At the PBE+D3(BJ) level, an atomically thin sheet of zinc bismuth selenide (ZnBi2Se4) (R-3m, No. 166) (1-layer) shows a calculated band-gap energy of 0.85 eV.
At the MACE-MPA-0 (machine-learned potential) level, yttrium niobate (001) (P2/c, No. 13) (8.0-Å-thick slab) shows an E_surf of 0.82 J/m^2.
According to PBE+D3, CuInSTe (I2_12_12_1, No. 24) (remark: doubtful: it includes the strain energy of another functional's geometry) has a ΔEf of -0.37 eV/atom.
According to PBEsol, the F_O defect (site 4 of 4) in magnesium zinc oxide (Mg3ZnO4) (Pmm2, No. 25) (1 of 16 replaced) has an a-axis lattice constant of 3.530 Å, a unit-cell edge length b of 4.231 Å, a cell parameter along the c axis of 6.089 Å, a mean dopant–neighbour distance over the 5 closest atoms of 2.206 Å and a ΔV_atom/V_atom of 2.187 %.
According to PBEsol, zinc germanium nitride (010) (P2_1/c, No. 14) (12.7-Å-thick slab) has an E_surf of 1.41 J/m^2.
At the optB86b-vdW level, a neutral H interstitial in WMoN2 (P63/mmc) (32-atom cell) shows a density of states N(E) averaged over approximately EF ± 0.4 eV of 0.401 states/eV per atom.
According to HSE06@PBE, hafnium silicate (010) (Cmmm, No. 65) (12.9-Å-thick slab) has an E_vac − E_CBM of 4.96 eV.
At the PBE level, MoPt2-type Ni2V (010) (8.8-Å-thick slab) (remark: doubtful: it includes the strain energy of another functional's geometry) shows an E_surf of 2.82 J/m^2.
At the HSE06@PBE level, the V_Se^0 defect (site 2 of 3) in Ga3InSe3Te (P3m1, No. 156) (biaxially strained by -2.4% in the (0001) plane (ordered-cell indices), supercell of 32 atoms) shows a calculated maximum gap around the Fermi energy of 0.783 eV and a calculated highest occupied to lowest unoccupied eigenvalue gap of 0.783 eV.
According to PBE, the (010) face of niobium selenide (Nb2Se3) (P2_1/m, No. 11) (5.2-Å-thick slab) has an IP of 4.71 eV.
At the PBE level, intermetallic RuNiCu2Al4 (Cmmm, No. 65) shows a ΔEf of -0.46 eV/atom.
At the PBE level, the Cd_Li defect (site 2 of 2) in lithium sodium silver sulfide (Li2NaAgS2) (P-4m2, No. 115) (1 of 8 replaced) shows a calculated maximum gap around the Fermi energy of 0.512 eV and a calculated highest occupied to lowest unoccupied eigenvalue gap of 0.000 eV.
At the PBEsol level, a neutral Al vacancy (site 6 of 6) in TaNb2MoAl12 (Pmmm) (32-atom cell) shows a density of states N(E) averaged over approximately EF ± 0.4 eV of 0.290 states/eV per atom.
According to LDA, GeSiW (110) (I4mm, No. 107) (9.2-Å-thick slab) (remark: doubtful: it includes the strain energy of another functional's geometry) has an E_surf of 2.31 J/m^2.
According to PBE, the (11-20) surface of Pt3NiAl6 (P3m1) (4.2 Å film) has a density of states N(E) averaged over approximately EF ± 0.2 eV of 0.580 states/eV per atom.
At the PBEsol level, titanium monosulfide (10-10) (P6_3/mmc, No. 194) (5.6-Å-thick slab) shows a mean nearest-neighbour distance of 2.391 Å, a slab thickness between the outermost nuclei of 4.688 Å and a min. internuclear distance of 2.373 Å.